{"compound": "Al₄SbN₃", "space_group": "Cm", "method": "GGA-PBEsol", "volume [Å³/atom]": 14.8}
{"compound": "ordered AlP₀.₈As₀.₂", "space_group": "I-4m2", "system": "at 4 GPa", "method": "revTPSS", "theoretical minimum direct band gap [eV]": 1.555}
{"compound": "Mn₄FeGa", "space_group": "C2/m", "method": "HSEsol", "DOS near E_F (about ±0.4 eV) [states/eV per atom]": 0.469, "spin polarization around the Fermi energy [%]": -46.97, "largest atomic spin magnetic moment [Bohr magnetons]": 4.124}
{"compound": "NiAg2Sn2", "space_group": "P-6m2", "method": "MS2", "DOS near E_F (about ±0.2 eV) [states/eV per atom]": 0.366}
{"compound": "CdZn₅S₄Se₂", "space_group": "P3m1", "method": "GGA-PBEsol", "θ_D from the mean sound velocity [K]": 294.3}
{"compound": "TlAuI₂", "space_group": "C2/m", "method": "DD-r2SCANH", "theoretical minimum direct band gap [eV]": 3.523}
{"compound": "HfMo₂SiC₄", "space_group": "P3m1", "method": "r²SCAN", "volume [Å³/atom]": 12.8}
{"compound": "LuCoC2", "space_group": "Amm2", "method": "GGA-PBEsol", "volume [Å³/atom]": 11.0}
{"compound": "B2 NiAl", "space_group": "Pm-3m", "system": "+2% uniaxial strain along [110], other dimensions held", "method": "DFT-LDA", "DOS near E_F (about ±0.2 eV) [states/eV per atom]": 0.403, "mean carrier speed at the Fermi energy [10⁵ m/s]": 7.195, "total energy per atom referenced to zero strain [meV/atom]": 4.740, "tension-positive uniaxial stress [GPa]": 6.441}
{"compound": "ordered Sn₀.₃Si₀.₇", "space_group": "I-4m2", "system": "at 0.5 GPa", "method": "r²SCAN", "remark": "without LO-TO splitting", "top zone-centre optical mode [cm^-1]": 469}
{"compound": "LaFI₂", "space_group": "P6₃/mmc", "method": "rVV10", "C13 [GPa]": 11.31, "C33 [GPa]": 32.80, "C44 [GPa]": 8.32, "Poisson's ratio from the Hill-averaged bulk and shear moduli": 0.289}
{"compound": "Al3InAs4", "space_group": "P-43m", "system": "at 1.5 GPa", "method": "r²SCAN", "lowest zone-center optical phonon frequency (negative if imaginary) [cm^-1]": 73.59, "average ε_∞": 8.884, "zero-frequency electronic refractive index (directional average)": 2.981, "signed birefringence (n_ε − n_ω)": 0.000}